Formula; Case; Theory; Remark; Result
gaseous ZrCl4(NCMe)⁺; doublet, cation of: (acetonitrile)tetrachlorozirconium; ωB97X-D3(BJ); -; zero-point energy 1.424 eV
gaseous AlMe2(NHMe)⁻; doublet, anion of: dimethyl(methylamido)aluminium; ωB97X-D3(BJ); the ion is at best metastable; zero-point energy 3.363 eV
gaseous Mn(MeCp)⁺; sextet, cation of: (methylcyclopentadienyl)manganese; ωB97X-D3(BJ); -; zero-point energy 3.056 eV
gaseous MoO2Cl⁺; singlet, cation of: chlorodioxomolybdenum; ωB97X-D3(BJ); -; zero-point energy 0.222 eV
gaseous Mn(MeCp)(CO)2⁺; quartet, cation of: dicarbonyl(methylcyclopentadienyl)manganese; ωB97X-D3(BJ); -; zero-point energy 3.516 eV
gaseous BMe2(OH2)⁻; singlet, in loosely held pieces, anion of: aquadimethylboron; ωB97X-D3(BJ); -; zero-point energy 2.600 eV
gaseous MgF⁻; singlet, anion of: magnesium monofluoride; ωB97X-D3(BJ); -; "zero-point energy 0.034 eV; harmonic wavenumber 553 cm-1"
gaseous TeCl(OMe)⁺; doublet, cation of: chloro(methoxo)tellurium; ωB97X-D3(BJ); -; "zero-point energy 1.177 eV; lowest harmonic wavenumber 65 cm-1; highest harmonic wavenumber 3212 cm-1"
gaseous LuI2⁺; singlet, cation of: lutetium diiodide; ωB97X-D3(BJ); -; zero-point energy 0.031 eV
gaseous Rh(allyl)(CO)3; name: (allyl)tricarbonylrhodium; ωB97X-D3(BJ); -; zero-point energy 2.613 eV
gaseous Hf(NEtMe)4⁻; doublet, anion of: tetrakis(ethylmethylamido)hafnium (TEMAH); ωB97X-D3(BJ); "more diffuse functions might bind the anion more; the ion is at best metastable"; zero-point energy 11.869 eV
gaseous InCl2(OSiH3)⁺; doublet, cation of: dichloro(siloxo)indium; ωB97X-D3(BJ); the ion is at best metastable; "zero-point energy 0.818 eV; lowest harmonic wavenumber 60 cm-1; highest harmonic wavenumber 2337 cm-1"
gaseous TaO(OH)3; name: trihydroxooxotantalum; ωB97X-D3(BJ); -; "zero-point energy 1.159 eV; lowest harmonic wavenumber 198 cm-1; highest harmonic wavenumber 3955 cm-1"
gaseous GaPhCl2⁺; doublet, cation of: dichloro(phenyl)gallium; ωB97X-D3(BJ); -; zero-point energy 2.468 eV
gaseous MoOF⁺; triplet, cation of: fluorooxomolybdenum; ωB97X-D3(BJ); -; zero-point energy 0.130 eV
gaseous WI3⁻; quintet, anion of: tungsten triiodide; ωB97X-D3(BJ); -; zero-point energy 0.043 eV
gaseous Cr(CO)4⁺; sextet, cation of: tetracarbonylchromium; ωB97X-D3(BJ); a ground state's spin is unsure; zero-point energy 0.776 eV
gaseous Ga(Me-amd)⁺; doublet, cation of: (N,N'-dimethylacetamidinato)gallium; ωB97X-D3(BJ); -; zero-point energy 3.593 eV
gaseous BH(PH3); name: hydrido(phosphine)boron; ωB97X-D3(BJ); -; "zero-point energy 1.000 eV; lowest harmonic wavenumber 266 cm-1; highest harmonic wavenumber 2731 cm-1"
gaseous BHFCl; name: chlorofluoroborane; ωB97X-D3(BJ); -; zero-point energy 0.447 eV
gaseous GaCl3(SMe2); name: trichloro(dimethyl sulfide)gallium; ωB97X-D3(BJ); -; zero-point energy 2.249 eV
gaseous iPrOH; name: isopropanol; ωB97X-D3(BJ); -; zero-point energy 2.960 eV
gaseous SnCl2Br2; name: dibromodichlorotin; ωB97X-D3(BJ); -; "zero-point energy 0.116 eV; lowest harmonic wavenumber 70 cm-1; highest harmonic wavenumber 416 cm-1"
gaseous RuCp(CO)2⁺; singlet, cation of: dicarbonyl(cyclopentadienyl)ruthenium; ωB97X-D3(BJ); -; zero-point energy 2.810 eV
gaseous Nb(NMe2)2; name: bis(dimethylamido)niobium; ωB97X-D3(BJ); -; zero-point energy 4.440 eV
gaseous InH2F; name: fluorodihydridoindium; ωB97X-D3(BJ); -; zero-point energy 0.372 eV
gaseous FeBr2⁺; sextet, cation of: iron dibromide; ωB97X-D3(BJ); -; zero-point energy 0.051 eV
gaseous Rh(SiH3)⁻; doublet, anion of: (silyl)rhodium; ωB97X-D3(BJ); -; "zero-point energy 0.629 eV; lowest harmonic wavenumber 370 cm-1; highest harmonic wavenumber 2038 cm-1"
gaseous GaCl2(dmp); name: dichloro(3-dimethylaminopropyl)gallium; ωB97X-D3(BJ); -; zero-point energy 4.725 eV
gaseous GeCl2(NH2)⁺; singlet, cation of: amidodichlorogermanium; ωB97X-D3(BJ); -; "zero-point energy 0.806 eV; lowest harmonic wavenumber 149 cm-1; highest harmonic wavenumber 3684 cm-1"
gaseous ZrCl2(NH2)2⁻; doublet, anion of: diamidodichlorozirconium; ωB97X-D3(BJ); -; zero-point energy 1.374 eV
gaseous GaMe2(iBu)⁺; doublet, cation of: isobutyldimethylgallium; ωB97X-D3(BJ); -; zero-point energy 5.251 eV